Computed values

crystal, space group, system, functional, remark, result
"HCl/α-Al2O3(0001) adsorption system (5.1 molecules nm⁻², initially clean surface)", -, in-plane supercell area: 1.37 nm2, r2SCAN+rVV10, from a provisional projection, "mean ICOHP of the intact Al–O back bonds before modification, for surface Al bonded to 1 Cl of the added atoms -6.94 eV; mean ICOHP per intact Al–O back bond in the modified surface, surface Al carrying 1 added Cl -5.67 eV"
a-In–Ga–Zn–O with cation ratio In:Ga:Zn = 1:3:6, -, "O atom (neighbours Ga at 1.87 Å (which has 4 O), Zn at 1.97 Å (4 O), Zn at 1.97 Å (4 O), Zn at 2.25 Å (5 O)), pristine structure from quench run 2", r2SCAN ΔSCF, not checked against measurements; a learned potential made the glass, O 1s core-level shift (CLS) from the mean O binding energy in the pristine film -0.22 eV
Mo-site Hf paired with a neighbouring Te vacancy in free-standing ML 2H-MoTe2, -, -, dielectric-dependent range-separated hybrid r2SCAN, such values missed their lab check, E(−/2−) - E_VBM 1.51 eV; E_CBM - E(−/2−) 0.39 eV; ε(-1/-2) vs. vacuum -3.88 eV
otherwise H-passivated Si(110) surface, -, "reaction H2S(g) → SH* + H* (dissociative adsorption) at two bonded surface atoms (bare Si and bare Si), 1.25 nm² simulation cell", HSE06-D3(BJ)//r2SCAN+rVV10 with a ωB97M-V cluster correction, not checked against measurements, adsorption energy before reaction (negative if bound) -0.89 eV; energy of the product relative to the separated reactants -2.81 eV
adsorbate-free Cu (111) facet, -, "O atom (bonded to C, and to Cu of the surface) of intact adsorbed CF3COOH, coverage 1.14 × 10¹⁴ cm⁻²", r2SCAN on r2SCAN+rVV10 geometries, -, "O Bader charge (ground state) -1.19 e; O Bader charge (core-hole state, incl. hole charge) -0.74 e; Bader electrons gained by the adsorbate upon core-hole creation (overestimates the charge transfer) 0.71"
"slab model of the monoclinic ZrO2 (-101) surface (P21/c, free-standing, 3 cation layers)", -, unpassivated, LDA on r2SCAN+rVV10 geometries, "not checked against measurements; the film left that phase as it relaxed, and what it became depends on the search", "surface excess energy per unit area relative to the parent crystal, averaged over both sides 1.388 J/m²; energy with respect to the bulk monoclinic (P21/c) phase 1021.8 meV per cation; size of the vacuum-level shift from one face to the other 0.00 eV"
bare TiN(100) surface, -, "reaction [C6H13S]* + Ru(tmm)(CO)3 → [C6H13S]Ru(tmm)(CO)2* + CO (Ru(tmm)(CO)3 = tricarbonyl(trimethylenemethane)ruthenium) at a full inhibitor layer of hexanethiol (bound by HexSH → C6H13S* + ½ H2; 5.6 per nm²), less one molecule per cell,, 1.78 nm² periodic slab model", rev-vdW-DF2//r2SCAN+rVV10, not checked against measurements; other bonds change too, "reaction energy to the adsorbed products, relative to the separated reactants 2.15 eV; ΔE_rxn (separated reactants → separated products) 1.86 eV"
interstitial H in amorphous In-Ga oxide (In:Ga = 3:1), -, 180-atom sample no. 4, HISS, a learned potential made the glass; not checked against measurements, "(+1/-1) transition level below the conduction band minimum (most stable site for each charge state, hydride only for charge -1) -0.69 eV; E_c − E(+1/-1), lowest-energy site for each charge state -0.57 eV"
Cr on W's site beside a vacancy of Se in free-standing monolayer 2H-WSe2, -, -, rev-vdW-DF2, its spin or shape changed in this method; not checked against measurements, "formation energy when neutral (from bcc Cr, bcc W and solid Se) 3.08 eV"
an isolated pair of neutral Li and O atoms, -, "lowest electronic state found, positive if the O end is positive", scalar-relativistic r2SCAN, -, permanent dipole moment (PDM) at R = 0.25 Å 3.79 D; permanent dipole moment (PDM) at R = 0.3 Å 3.38 D; permanent dipole moment (PDM) at R = 0.35 Å 3.07 D; permanent dipole moment (PDM) at R = 0.4 Å 2.85 D; permanent dipole moment (PDM) at R = 0.45 Å 2.70 D; permanent dipole moment (PDM) at R = 0.5 Å 2.61 D
the gas-phase insertion Ti(CH3)Cl3 + SiH2 → Ti(SiH2Cl)(CH3)Cl2, -, -, transition-state theory with Eckart tunneling on PBE0-D3(BJ)//ωB97X-D3(BJ), "the same calculation in ωB97M-V missed its lab check on rates; in ωB97M-V at 300 °C it's limited by collisions, so only an upper bound; overstated, as the saddle lies below the reactants; may be far slower at low pressure", log10 of the high-pressure-limit rate constant (cm³ molecule⁻¹ s⁻¹) at 100 °C -9.4; log10 of the high-pressure-limit rate constant (cm³ molecule⁻¹ s⁻¹) at 200 °C -9.3; log10 of the high-pressure-limit rate constant (cm³ molecule⁻¹ s⁻¹) at 300 °C -9.3; log10 of the high-pressure-limit rate constant (cm³ molecule⁻¹ s⁻¹) at 400 °C -9.2
coherent rutile TiO2/ZrO2 multilayer with periodic (001) stacking, -, "3/3 periodicity in cation planes, stress-free lattice of Amm2 symmetry, a ≤ b taken along the ideal rutile axes", DFT-LDA, the same calculation in PBEsol on the r2SCAN+rVV10 structure missed its lab check, high-frequency dielectric constant along a 5.96; b-axis optical permittivity 5.96; c-axis electronic dielectric constant 6.78
"SiH3(NMe2) adsorbed on Ge(100)-(2×1), with one OH and one H on each dimer, and every OH on the same side of the row", -, "non-dissociative adsorption, θ = 0.78 nm⁻²", ωB97M-V//r2SCAN+rVV10, "not checked against measurements; at best metastable, as a reacted form is lower in r2SCAN+rVV10", "energy of adsorption, negative when adsorption is favorable -0.62 eV"
isolated neutral Zn–Br atom pair, -, "lowest electronic state found, relative to the separated-atom limit", scalar-relativistic r2SCAN, not checked against measurements, interaction potential at an internuclear distance of 0.6 Å 935.7 eV; interaction potential at an internuclear distance of 0.7 Å 542.6 eV; interaction potential at an internuclear distance of 0.8 Å 304.8 eV; interaction potential at an internuclear distance of 0.9 Å 178.4 eV; interaction potential at an internuclear distance of 1 Å 108.7 eV; interaction potential at an internuclear distance of 1.1 Å 68.13 eV
Ce-doped polar orthorhombic Hf0.5Zr0.5O2 (Pca2₁) with Ce on 6.25% of cation sites, -, "biaxially strained (0%) (001) film, one Hf15Zr15Ce2O64 special quasi-random supercell, monodomain state, direction 1 the long axis and direction 3 the polar axis, with P measured from fluorite", DFT (PBEsol), not checked against measurements, elastic constant C44 83 GPa; elastic constant C55 83 GPa; elastic constant C66 119 GPa
"a-SiN:H ([H] = 20 at.%, cell composition Si44N62H26)", -, "one NH3 molecule, at the bottleneck of one simulation cell, in a ring of 7 Si and 7 N, centered 1.45 Å from the nearest atom of the unperturbed glass, shortest contact H–H 1.67 Å", r2SCAN+rVV10, "not checked against measurements; the glass is a bond-switching model; bonds of the glass change; for the intact gas, which may also react with the glass; a lower path may be missing", "permeation barrier (highest point on the lowest-barrier path through the glass, relative to the free gas) 2.59 eV; change in the permeation barrier due to zero-point motion 0.15 eV"
HfZrO4, "Pc, #7", "aluminum substitutional on hafnium, polar orthorhombic phase, Hf and Zr in alternate (001) planes, charge 0, spin 1/2, about C1 symmetry, nucleus: Zr with 7 O at 2.01 to 2.40 Å, 2.4 Å from the atom with the most spin", DD-PBE0 on HSE06 geometries, "a lower, rearranged state exists", ⁹¹Zr quadrupole coupling constant C_Q -50.6 MHz; spin-up minus spin-down electron count in the atom's Voronoi cell -0.006 electrons
a-In–Ga–Zn–O with cation ratio In:Ga:Zn = 2:1:1, -, "O atom (bonded to 2 In, 1 Ga and 1 Zn; 3.05 Å from the defect) at interstitial H (charge +1; as a hydroxyl; nearest metals Zn at 2.2 Å, Ga at 2.4 Å, Zn at 2.4 Å, In at 2.6 Å and In at 2.8 Å)", r2SCAN meta-GGA, such values missed their lab check; a learned potential made the glass, ¹⁷O QCC (C_Q) -2.73 MHz; EFG asymmetry parameter η 0.56
gas-phase ligand exchange Ru(EtCp)(dmpd) + AlH3 → RuH(EtCp) + AlH2(dmpd), -, "dmpd: 2,4-dimethylpentadienyl", transition-state theory with Eckart tunneling on ωB97M-V//ωB97X-D3(BJ), "not checked against measurements; in ωB97M-V at 300 °C it's limited by the products' separation, so only an upper bound; one step's saddle wasn't found in DFT", log10(k_∞/k_coll) at 100 °C -27.7; log10(k_∞/k_coll) at 200 °C -21.1; log10(k_∞/k_coll) at 300 °C -16.8; log10(k_∞/k_coll) at 400 °C -13.8
amorphous TiO2 surface with an OH density of 4.1 nm⁻², -, "reaction [C5H5N]H* + HfCl4 → [C5H5N]HfCl3* + HCl at a full inhibitor layer of pyridine (bound by pyridine + H* → C5H6N*; 1.4 per nm²), less one molecule per cell,, 1.46 nm² supercell, gas pressure 10 Pa", transition-state theory on HSE06-D3(BJ)//r2SCAN+rVV10, not checked against measurements; one patch of a glass that a learned potential made; with estimated vibrations, "log10 of net reaction events per site per second at 150 °C, disregarding competing reactions -23.0; log10 of net reaction events per site per second at 250 °C, disregarding competing reactions -16.1; log10 of net reaction events per site per second at 350 °C, disregarding competing reactions -11.4"
OH-terminated amorphous SiO2 (4.1 OH nm⁻²), -, "etch step (*O)2SiF2 + MeOH(g) → (*O)SiF2(OCH3) + *OH (MeOH breaking the Si-O back bond; once the site has reacted with 1 HF), Si site with initial bond lengths Si-F 1.57, 1.58 Å and Si-O 1.59, 1.61 Å, breaking the 1.61 Å bond, 1.45 nm² cell", transition-state theory on HSE06-D3(BJ)//r2SCAN+rVV10, "r2SCAN+rVV10 missed its lab check on barriers; a higher saddle may lie on the way; one patch of a glass that a learned potential made; one site of one small amorphous model; the surface is metastable, as it has a lower form", "base-10 logarithm of the reaction rate in s⁻¹ per unoccupied site, starting from the gaseous reactant at 1 Torr and 250 °C -5.7; base-10 logarithm of the reaction rate in s⁻¹ per unoccupied site, starting from the gaseous reactant at 1 Torr and 600 °C -2.7; log10 k (k in s⁻¹, reaction from the adsorbed state, 25 °C) -13.3; log10 k (k in s⁻¹, reaction from the adsorbed state, 250 °C) -2.5; log10 k (k in s⁻¹, reaction from the adsorbed state, 600 °C) 3.2"
a-In–Ga–Zn–O with cation ratio In:Ga:Zn = 2:1:2, -, "O atom (bonded to 1 Ga and 2 Zn at 1.82 to 1.95 Å), pristine structure from quench run 2", r2SCAN with semicore states, such values missed their lab check; a learned potential made the glass, ¹⁷O QCC (C_Q) 4.90 MHz
wurtzite AlN, "P63mc, #186", "aluminum antisite on the nitrogen site, charge +1, spin 3/2, about C3v symmetry, nucleus: N with 4 Al at 1.88 to 1.89 Å, 2.95 Å from the atom with the most spin, mean of 3 alike", r2SCAN on HSE06 geometries, in a test radical the isotropic part was over 25% off the all-electron value, a_iso(¹⁴N) 9.92 MHz; dipolar hyperfine coupling T of ¹⁴N (A∥ = A_iso + 2T) 1.58 MHz
monoclinic HfO2, P21/c, "C on O's site next to a vacancy of O, in its lowest form at each charge", r2SCAN meta-GGA, not checked against measurements, "acceptor ionization energy (0/−) 3.74 eV; shift per unit pressure of the (0/-1) defect level measured from the valence band edge, E_T − E_V 5 meV/GPa; pressure derivative of the (0/-1) level depth below the conduction-band minimum 0 meV/GPa"
BBB* → B2* + B* on Co/Si-terminated CoSi(100), -, -, harmonic transition-state theory on rev-vdW-DF2, this method missed its lab check on barriers; the surface itself rearranges; an adsorbed atom has sunk below the surface; the saddle has no imaginary mode on a rigid slab, log10 of the rate constant of the forward reaction in s⁻¹ at 200 °C 2.9; log10 of the rate constant of the forward reaction in s⁻¹ at 300 °C 4.7; log10 of the rate constant of the forward reaction in s⁻¹ at 400 °C 6.0
CoSi2, "Fm-3m, #225", sulfur interstitial, r2SCAN meta-GGA, not checked against measurements, "defect formation energy relative to the lowest-energy S site at the Co-rich limit where a native defect becomes spontaneous 3.21 eV; defect formation energy relative to the lowest-energy S site at the Si-rich limit where a native defect becomes spontaneous 3.44 eV; E_f − E_f,min for S sites at mid-range chemical potentials 2.98 eV"
polar Pca2₁ ZrO2 containing Bi on 6.25% of cation sites together with compensating O-site vacancies on 1.56% of O sites, -, "σ = 0, Zr30Bi2O63 SQS (one configuration), homogeneous P reversal through P4_2/nmc", DFT (PBEsol), not checked against measurements, switching barrier E_b 48.5 meV per formula unit; end-point energy difference of the switching path (final minus initial) at fixed dopant arrangement 37.5 meV per formula unit; P_sp (half the switching charge along c) 47.6 μC/cm2
bare (110) face of tungsten, -, "MoCl5 adsorbed on a full inhibitor layer of (dimethylamino)trimethylsilane (bound by SiMe3(NMe2) → SiC5H14N* + ½ H2; 2.0 per nm²), less one molecule per cell,, 1.48 nm² periodic slab model", transition-state theory on r2SCAN+rVV10, not checked against measurements; with estimated vibrations, Arrhenius activation energy for molecular desorption (400 °C) 7.32 eV; log10(A_des / s⁻¹) for molecular desorption at 400 °C 18.7; log10 of the first-order rate constant for molecular desorption in s⁻¹ at 250 °C -51.9; log10 of the first-order rate constant for molecular desorption in s⁻¹ at 400 °C -36.1; log10 of the first-order rate constant for molecular desorption in s⁻¹ at 550 °C -26.2
ZnO (space group P6_3mc) doped with 5.9×10²⁰ cm⁻³ of Ga replacing 1.39% of the Zn atoms, -, "neutral dopants in a periodic supercell, undoped r2SCAN lattice parameters, without SOC", TASK on r2SCAN geometries, the same calculation in HSE06 missed its lab check, "absorption-edge blueshift of the pristine host in the rigid-band approximation (RBA) at equivalent electron doping 0.882 eV; electron optical mass (pristine host, rigid-band model, same carrier concentration) 0.398 m_e; rigid-band unscreened plasma energy of the pristine host at equal electron density 1.43 eV"
gas-phase DEA reaction SiH2Cl + e⁻ → SiH2 + Cl⁻, -, -, r2SCAN-D4//ωB97X-D3(BJ), not checked against measurements, thermochemical reaction threshold ΔE(0 K) 0.47 eV
reaction chd* → cyclo[CH2CHCHCHCHCH]* + H* on Ru(0001) precovered with 9.8 O per nm², -, "1.02 nm² cell, chd: 1,3-cyclohexadiene", harmonic transition-state theory on RPBE//rev-vdW-DF2, any barrier to entering the layer is left out, "log10 of the probability of reaction per impinging gas molecule at 300 °C, provided the layer does not block it -15.1"
Cl in place of one Al atom 4.0 Å below the Al-terminated Al3Ta(110) surface, -, -, r2SCAN+rVV10 on rescaled rev-vdW-DF2 geometries, the same calculation in rev-vdW-DF2 missed its lab check on pure metals, ΔE for host + HCl(g) → host with Cl replacing one Al + ½ H2(g) + Al(s) 3.95 eV